DFT results

formula & symmetry & case & method & remark & calculated minimum direct energy gap [eV] \\
\hline
monoclinic Tl2PdHgCl6 & C2/m, No. 12 & - & PBEsol0 & - & 3.602 \\
rhombohedral ordered In0.8Ga0.2P0.6Sb0.4 & R3m, No. 160 & - & r2SCANh+SOC & - & 0.283 \\
cubic Sr4Zr3PbO12 & Im-3m, No. 229 & on the lattice of Ba4Zr3PbO12 & DFT (PBEsol) & - & 2.377 \\
LaAgMo2O8 & I-4 & +3% biaxial strain in the (001) plane, other dimensions held & DD-RSH-CAM & - & 5.813 \\
rhombohedral Sr4P2HBr & R-3m, No. 166 & - & DD-PBE0 & - & 2.763 \\
rhombohedral CsCu2BiCl6 & R-3, No. 148 & -3% uniaxial strain along [0001], other dimensions held & DFT (PBEsol) & - & 2.096 \\
Sn2STe3 & Cm & - & HISS & - & 1.299 \\
monoclinic InBiSe4 & P2/c, No. 13 & - & hybrid DFT (HSE06) & doubtful & 0.587 \\